When a carbon-for-oxygen substitution in monoclinic O<sub>2</sub>Zr (charge -1, spin 1/2, on the O site with 4 Zr at a mean 2.21 Å, about C1 symmetry, nucleus: Zr with 6 O at 2.07 to 2.32 Å and 1 C at 2.19 Å, 2.19 Å from the atom with the most spin) is calculated with r2SCAN on HSE06 geometries (remark: this charge is never the stable one; the isotropic part is numerically unsure by about 3 MHz; the isotropic part lacks core polarization; in a test radical the isotropic part was over 25% off the all-electron value), the ⁹¹Zr isotropic hyperfine coupling constant is -31.6 MHz.

When a vacant oxygen site next to a vacant hafnium site in HfO<sub>4</sub>Zr (space group Pc, no. 7) (polar orthorhombic phase, Hf and Zr in alternate (001) planes, charge -1, spin 1/2, on the O site with 2 Hf and 1 Zr at a mean 2.11 Å, about C1 symmetry, nucleus: Zr with 7 O at 2.10 to 2.25 Å, 2.1 Å from the atom with the most spin) is calculated with hybrid DFT (HSE06) (remark: this charge is never the stable one; the isotropic part is numerically unsure by about 3 MHz; the isotropic part lacks core polarization), the ⁹¹Zr isotropic hyperfine coupling constant is 10.5 MHz.